Calculated properties

| Formula | Space group | System | Theory | Remark | Result |
|---|---|---|---|---|---|
| Si₂N₂O | Cmc2₁, orthorhombic | V_O center, net spin 0 μB at charge 0 and 1 μB at charge -1 | DFT-r2SCAN | such barriers missed their lab check, and real ones can be far lower | classical activation energy for electron capture at charge 0, from the CC diagram 0.03 eV; non-radiative electron-capture barrier by Marcus theory, starting from charge state 0 0.04 eV |
| gas-phase dissociative electron attachment e⁻ + Co(CO)(NO)(SMe2) → Co(CO)(NO)⁻ + Me2S | - | - | ωB97M-V//ωB97X-D3(BJ) | not checked against measurements; spin-contaminated | minimum energy thermochemically required for the reaction at 0 K -0.34 eV |
| α-BeO | - | Y_Be center | G0W0 from r²SCAN + r²SCAN relaxation energies | less sure for a partly filled d or f shell; the host's gap may be too narrow; the carriers may be the host's own; not converged with the cell's size; not checked against measurements | ε(0/+1) − E_v 8.65 eV |
| N_O-H complex near the a-HfO₂/a-InGaZn₄O₇ interface | - | 0.5 Å into the amorphous InGaZn4O7 from interface 1 | DFT-HSE06 | one site in one model; its depth differs with its charge; the passivant doesn't stay bonded at the defect; not checked against measurements | binding energy E_b referenced to an isolated H atom, positive for a bound state, with the defect charge unchanged at +2 4.24 eV |
| perovskite-type LaScO₃ | - | (110) film at 0% biaxial strain, space group P-1, pseudocubic axes a ≤ b | DFT (LDA) | the same calculation in PBEsol on the r2SCAN+rVV10 structure missed its lab check | optical relative permittivity parallel to a 5.00; ion-clamped dielectric constant along b 5.16; optical dielectric constant along the c axis 5.16 |
| nitrided SiO₂ layer on (001)-oriented Si | - | N atom (bonded to 2 Si at 1.62 to 1.63 Å with an angle of 130°; 0.0 Å from the defect's centre; 1.8 Å into the amorphous SiO2 from the interface) at an N dangling bond (backed by two Si) (charge -1; 1.8 Å into the amorphous SiO2 from the interface) in a stack | r²SCAN ΔSCF on HSE06 geometries | atoms' shifts narrowly missed their lab check; one small model of the interface | E_B(N 1s) relative to the Si VBM, calibrated with one experimental line 394.64 eV |
| peroxy linkage formed by self-trapped holes (charge state +2) in an amorphous oxide of In and Zn in the atomic ratio 1:2 | - | on atoms within a few Å of an O site at the top of the valence band, originally bonded to Zn at 1.89 Å, Zn at 2.00 Å, In at 2.17 Å, In at 2.51 Å | DD-PBE0 | a learned potential made the glass; not checked against measurements, and a related check on crystals missed; a single hole may be bound too weakly; one site in one model; includes a lasting rearrangement of the glass | correlation energy U including structural relaxation -0.62 eV |
| 3C-SiC (space group F-43m) doped with 3.0×10²¹ cm⁻³ B occupying 6.25% of the C sites | - | periodic array of neutral dopants, at the undoped r2SCAN lattice, no spin-orbit coupling | HSE06 on r²SCAN geometries | not checked against measurements | hole Fermi energy E_v − E_F of the undoped host at equal hole density in the rigid-band approximation 0.271 eV; Fermi-level DOS of the undoped crystal in the rigid-band approximation (RBA) at the same hole density p 1.5e+22 per eV per cm³ |
| the gas-phase dissociative ionization e⁻ + TiCl3(OAc) → TiCl3 + OAc⁺ (rearranged) + 2 e⁻ | - | - | B2GP-PLYP-D3(BJ)//ωB97X-D3(BJ) | not checked against measurements | minimum energy thermochemically required for the reaction at 0 K 11.83 eV |
| bare molybdenum(110) | - | reaction MoO2Cl2 → MoOCl2* + O* at a full inhibitor layer of butylphosphonic acid (bound by BuPO3H2 → PC4H10O3* + ½ H2; 5.9 per nm²), 1.54 nm² cell, gas at 10 Pa | transition-state theory on optB88-vdW//r²SCAN+rVV10 | not checked against measurements; a structure isn't fully relaxed; from a constrained structure, not a true saddle; its electronic state is in doubt; the adsorbed precursor is ionized, so this holds only at about one per cell; the inhibitors move aside, over an unknown barrier; with estimated vibrations | lg(k/s⁻¹) for the reaction starting from the adsorbed state, 400 °C -30.9 |
| amorphous InGaZnO4 with 6.9 OH per nm² | - | C atom (bonded to 3 H and N; one of 8 alike) of intact adsorbed Zr(NMe2)4, coverage 0.86 per nm² | HSE06 ΔSCF on r²SCAN+rVV10 geometries | not checked against measurements; one small patch, and a learned potential made the glass; the surface is metastable, as it has a lower form; at best metastable, as a reacted form is lower | C 1s CLS (reference: C coordinated to 3 H and 1 N in a free Zr(NMe2)4 molecule) -0.41 eV |
| m-ZrO₂ | - | Ge_Zr center, charge +1, spin 1/2, about C1 symmetry, nucleus: Zr with 7 O at 2.03 to 2.22 Å, 2.21 Å from the atom with the most spin | r²SCAN on HSE06 geometries | the isotropic part is numerically unsure by about 3 MHz; the isotropic part lacks core polarization; in a test radical the isotropic part was over 25% off the all-electron value | ⁹¹Zr Fermi contact term A_iso 8.73 MHz |
| monoclinic HfO2 | P21/c | Ti on Hf's site next to a vacancy of O, charge -2, spin 1, on the O site with 4 Hf at a mean 2.20 Å, about C1 symmetry, nucleus: Hf with 6 O at 2.03 to 2.26 Å, 3.41 Å from the atom with the most spin | r²SCAN on HSE06 geometries | - | net unpaired spin inside the atomic Voronoi polyhedron 0.026 electrons |
| the aqueous cleavage of the Si-O bond of Si(OH)2F-OSi(OH)3 (a cluster model of SiO2) by HCl | - | 3 further explicit waters, etchant at 1 mol/L, its parts already together, associative path | ωB97M-V/C-PCM//B3LYP-D4 | this method missed its lab check | largest free energy barrier at 25 °C measured from the reactants or any preceding minimum 78.4 kJ mol⁻¹; base-10 logarithm of the per-bond Eyring rate in s⁻¹ at 25 °C and a pre-associated etchant concentration of 1 mol L⁻¹ -0.9 |
| [Ni(C₆H₁₅NO₃)(H₂O)₂]2+ (solvent: water) | - | octahedral, triplet, ligand bound by 3 alcohol OH and 1 amine N, protonated at coordinated alcohol O ×3; ligand, in any protonation state: triethanolamine | ωB97M-V/SMD//B3LYP-D4 with no outer waters | - | highest occupied MO energy -9.764 eV; orbital energy of the possibly diffuse LUMO 0.533 eV; implicit-solvent free energy of solvation -794.4 kJ mol⁻¹; μ (center-of-mass origin) 3.85 D |
| the gas-phase reaction SnH3(OEt) → SnH3 + OEt | - | - | ωB97M-V//PBE0-D3(BJ) | not checked against measurements | bond dissociation enthalpy (BDE) at 298 K 315.5 kJ mol⁻¹; ΔG_r at 298 K and 1 bar 265 kJ mol⁻¹; ΔG_r at 500 K and 1 bar 229 kJ mol⁻¹; ΔG_r at 700 K and 1 bar 194 kJ mol⁻¹ |
| the reaction Ir(CH2CHCH2)3* + O* → Ir(CH2CHCH2)2* + CH2CH(CH2)O* on Ir(111) | - | - | optB88-vdW//rev-vdW-DF2 | this method puts whole depositions too far uphill | ΔE_rxn (species adsorbed separately) -2.67 eV |
| Pt in place of one Si atom in the top plane of the Si-terminated C54-TiSi2(111) surface | - | axes a < b < c | rev-vdW-DF2 | this method missed its lab check on pure metals; the clean surface is partly reconstructed; metastable, as the impurity lies lower away from the site | E_sub (Pt replacing Si, solid Pt and Si as references) 0.23 eV; segregation energy E_seg with respect to the same type of site at a depth of 4.4 Å (negative if this site is favoured) -0.09 eV |
| α-MoTe₂ | - | W_Mo center, in the growth that favours it most, with chemical potentials relative to the elements of 0 eV for W and -0.58 eV for Mo | r²SCAN+rVV10 with HSE06 band edges | not checked against measurements | defect formation energy ΔH_D,q (q = 0, E_F = E_V) 0.07 eV; defect formation energy E^f for a mid-gap Fermi level 0.07 eV |
| zincblende AlP | F4̄3m, cubic | B_Al center, neutral | DFT-HSE06 | - | isotropic on-site force constant of B 11.6 eV/Å² |
| ZrB₂ | P6/mmm, hexagonal | Hᵢ center, most stable site, H next to 1 B | DFT-r2SCAN | - | d_min(H-B) 1.36 Å; shortest distance from H to any B site of the undistorted host lattice 1.32 Å |
| gaseous PFBr⁻ | - | singlet, anion of: bromofluorophosphorus | PBE0-D3(BJ)//ωB97X-D3(BJ) | - | triplet energy relative to the singlet (without ZPE) 0.19 eV |
| a-SiOₓ (x = 1.5, Si₄₄O₆₆ model) | - | reaction Si-Si + NH3 → Si-NH2 + H-Si of one molecule with one Si-Si bond, at one 2.34 Å bond picked as typical, with the attacked Si bonded to 2 O and 2 Si, and the leaving Si to 4 Si at angles of 96°, 97° and 104° to the bond | transition-state theory on r²SCAN+rVV10 | not checked against measurements; the glass is a bond-switching model; other bonds change too; may be several orders of magnitude too high; the highest of 2 saddles; no tunnelling or back reaction | log10 of the number of reactions per bond per second at 25 °C when equilibrated with the gas at 1 bar -41.2 |
| reaction GaCl(NH₂)₂(g) + e⁻ → Ga(NH₂)₂⁺(g) + Cl⁻(g) + e⁻ | - | - | PBE0-D3(BJ)//ωB97X-D3(BJ) | not checked against measurements | minimum energy thermochemically required for the reaction at 0 K 7.61 eV |
| gas-phase dissociative ionization e⁻ + n-C3F7 → C2F4⁺ + CF3 + 2 e⁻ | - | parent molecule: heptafluoropropyl radical | ωB97M-V//ωB97X-D3(BJ) | not checked against measurements | minimum energy thermochemically required for the reaction at 0 K 11.57 eV |
| interstitial hydrogen in amorphous gallium zinc oxide (Ga:Zn = 1:1) | - | 162-atom sample no. 2 | HSE06 (relaxed in HSE06) + transition-state theory with r²SCAN prefactors | a learned potential made the glass; the activation energy is too high, to judge by measurements | log10 D (cm²/s) at 100 °C, E_F at the CBM, with trapping in charge state -1 -16.7; log10 D (cm²/s) at 200 °C, E_F at the CBM, with trapping in charge state -1 -13.6; log10 D (cm²/s) at 300 °C, E_F at the CBM, with trapping in charge state -1 -11.5; log10 D (cm²/s) at 400 °C, E_F at the CBM, with trapping in charge state -1 -10.0 |
| formation of Rh(SiCl₃)(CO)₂ from RhCl(CO)₂ and SiCl₂ via gas-phase insertion | - | - | ωB97M-V//ωB97X-D3(BJ) | this method missed its lab check on transition metals' reaction enthalpies | molar reaction enthalpy Δ_rH at T = 298 K -218.9 kJ mol⁻¹; Gibbs free energy change for the reaction at 100 °C and 1 bar -151.0 kJ mol⁻¹; Gibbs free energy change for the reaction at 200 °C and 1 bar -132.1 kJ mol⁻¹; Gibbs free energy change for the reaction at 300 °C and 1 bar -113.3 kJ mol⁻¹; Gibbs free energy change for the reaction at 400 °C and 1 bar -94.6 kJ mol⁻¹ |
| elementary step CH₃N(CH₂)CH₃* + * → CH₃N(CH)CH₃* + H* on Cu(111) | - | - | rev-vdW-DF2 | not checked against measurements | ΔE_rxn (species adsorbed separately) 0.52 eV |
| gas-phase ion-pair formation e⁻ + AlMe2Et → AlMeEt⁺ + CH3⁻ + e⁻ | - | - | r²SCAN-D4//ωB97X-D3(BJ) | not checked against measurements | minimum energy thermochemically required for the reaction at 0 K 9.58 eV |
| amorphous ternary oxide containing indium and gallium in a mole ratio of 1 to 5 | - | O atom (neighbours Ga at 1.84 Å (which has 4 O), Ga at 1.89 Å (4 O), In at 2.20 Å (5 O); 2.44 Å from the defect) at an O vacancy (charge +2; the missing O was bonded to 3 Ga; nearest metals Ga at 2.1 Å, Ga at 2.6 Å, Ga at 2.7 Å, Ga at 3.1 Å and Ga at 3.4 Å) | LAK ΔSCF on r²SCAN geometries | not checked against measurements; a learned potential made the glass; includes a lasting rearrangement of the glass; without the cell's charged background, about 0.2 eV higher per unit of positive charge | ΔE_B(O 1s) with respect to the pristine-film O average 0.38 eV |
| transition state of the gas-phase ligand exchange SiH2Cl2 + Al(N(CH3)2)3 → SiHCl2N(CH3)2 + AlH(N(CH3)2)2 | - | singlet path, step 1 of 2 | ωB97X-D3(BJ) | - | d(Si–H) for the bond broken by the reaction 1.56 Å; Mayer bond order of the Si–H bond broken in the reaction 0.65; d(Al–N) for the bond broken by the reaction 1.91 Å; Mayer bond order of the Al–N bond broken in the reaction 0.71; d(Si–N) for the bond formed by the reaction 2.03 Å; MBO(Si–N) for the bond formed during the reaction 0.58 |
| AlN (wurtzite), Ga content 16.7% and Lu content 16.7% of cation sites | - | stress-free, one quasi-random Al32Ga8Lu8N48 cell, single domain | DFT-HSE06 | not checked against measurements | elastic stiffness constant C11 324 GPa; elastic stiffness constant C12 139 GPa; elastic stiffness constant C13 119 GPa; elastic stiffness constant C33 292 GPa; elastic stiffness constant C44 98 GPa |